* Sn3Se4(110) surface [C2/m], 3.8 Å thick: DFT-PBEsol calculated band gap 0.34 eV
* Cu2CdSiS2Se2 [Fmm2]: DFT-r2SCAN average electron effective mass 0.17 m_e
* YCoC [P4_2/mmc], oxygen dopant on a carbon site (O_{C}), substituted fraction x = 1/8: DFT-HSE06 (remark: doubtful) cell spin magnetic moment 13.75 Bohr magnetons
* HfNi2Si2 [I4/mmm], iron dopant on a silicon site (Fe_{Si}), substituted fraction x = 1/10: DFT-PBEsol electronic density of states near the Fermi level (within about 0.4 eV) 0.618 states/eV per atom, spin polarization ratio near the Fermi energy -0.05 %, cell spin magnetic moment 0.648 Bohr magnetons, largest local spin magnetic moment μ_spin 0.678 Bohr magnetons
* Hf5Ti2C3N4 [R3m]: DFT-PBEsol formation energy from the elements -1.48 eV per atom
* Ta4NbMo3 [Pmmm], neutral antisite niobium on the tantalum sublattice (Nb_{Ta}) (next to 6 Mo, 2 Nb and 6 Ta), 32-atom supercell: rev-vdW-DF2 electronic density of states near the Fermi level (within about 0.4 eV) 0.929 states/eV per atom
* Ag2CdSiSSe3 [Cm]: DFT-r2SCAN formation energy from the elements -0.47 eV per atom
* La4YGa5(110) surface [P4/mmm], 10.3 Å thick: DFT-PBEsol specific surface energy 0.96 J/m²
* Ni2MnGa [I4/mmm]: WC net magnetic moment μ 1.02 μ_B/atom; vs lab value: Ni2MnGa (Fm-3m): saturation moment per atom 1.04 μB
* PbGe5SSe5 [Pm]: DFT-HSE06 calculated band gap 0.52 eV
* PbZrO3 (lead zirconium oxide) [P2_1/c], (100) surface, 13.9 Å thick: DFT-HSE06 ionization energy 5.83 eV
* Ti4MoNi [P4/mmm], (110) surface, 8.7 Å film: DFT-r2SCAN electron work function 4.29 eV
* In3GaAl3N7 [Cm], C substituting for N (site 7 of 7), 1 in 21: DFT-PBEsol (remark: doubtful: the cell isn't fully relaxed) cell spin magnetic moment 0.996 Bohr magnetons, largest local spin magnetic moment μ_spin 0.308 Bohr magnetons
* Mg3NiO4 [Cmmm]: DFT-r2SCAN (remark: doubtful) harmonic average of the effective mass of holes over crystal directions 1.697 m_e
* SrAgVTe3(010) surface [P2_1/m], 4.2 Å thick: DFT-r2SCAN net magnetic moment μ 0.33 μ_B/atom
* Ta2VMoC2 [P3m1], neutral molybdenum interstitial (Mo_{i}), 24-atom supercell: MS0 electronic density of states near the Fermi level (within about 0.4 eV) 0.437 states/eV per atom
* ScNbRuRh [F-43m]: DFT-r2SCAN mean atomic volume 16.1 Å³ per atom
* Ti3Ir2Ge3 [P-62m], neutral antisite titanium on the iridium sublattice (Ti_{Ir}), 24-atom supercell: MS0 (remark: doubtful: the average over energy may be far from the value at the Fermi level itself, and can even change the other way) electronic density of states near the Fermi level (within about 0.4 eV) 0.625 states/eV per atom
* La3FeAu [C2/m]: MACE-MPA-0 (machine-learned potential) mean atomic volume 28.6 Å³ per atom
* Au2AgZn [P4/mmm]: DFT-PBEsol bulk modulus B 143 GPa
* Mg2CdHgSe4 [I-42m], antimony dopant on a magnesium site (Sb_{Mg}), Sb doping level: 12.5%: DFT-r2SCAN unit-cell edge length a 6.139 angstrom, c lattice constant 12.07 angstrom, average distance from the dopant site to its 4 nearest neighbors 2.812 angstrom, change in average atomic volume 2.692 %
* VCo2Ga3(110) surface [P4/mmm], 3.9 Å thick: DFT-HSE06 electronic density of states near the Fermi level (within about 0.2 eV) 0.369 states/eV per atom
* Cd4HgSeTe4(010) surface [Cm], 9.1 Å thick: DFT (LDA) specific surface energy 0.32 J/m²
* NbPt12Al3 [P4/mmm]: DFT-PBEsol electronic density of states near the Fermi level (within about 0.4 eV) 0.451 states/eV per atom
* SnO2 (stannic oxide) [Fd-3m], (001) surface, 11.2 Å thick: HSE06@PBE electron affinity 4.89 eV; vs lab value: SnO2 (P42/mnm): electron affinity 4.8 eV
* MnFe2ZnN [P4/mmm]: OFR2 net magnetic moment μ 1.51 μ_B/atom
* Ti2WC2 [R3m]: HISS electronic density of states near the Fermi level (within about 0.4 eV) 0.180 states/eV per atom
* Si2Sb2Te3S3 [P1]: DFT (LDA) (remark: doubtful: it includes the strain energy of another functional's geometry) enthalpy of mixing ΔH_mix from the R-3 end members SiSbTe3 and SiSbS3 16.77 meV per atom
* SrTiPt2Al [I-4m2], neutral antisite aluminum on the titanium sublattice (Al_{Ti}), supercell size: 25 atoms, reference: pure elements: DFT-r2SCAN formation enthalpy -0.62 eV
* Fr2RbSb [P63/mmc], (0001) surface, 12.0 Å film: DFT-HSE06 ionization energy 2.04 eV
* CaMg5Cu2 [Immm]: DFT-PBEsol bulk modulus B 43 GPa
* PdAsS [P2_13], phosphorus dopant on a sulfur site (P_{S}), substituted fraction x = 1/8: mBEEF (remark: doubtful: it includes the strain energy of another functional's geometry) substitution energy E_sub 0.18 eV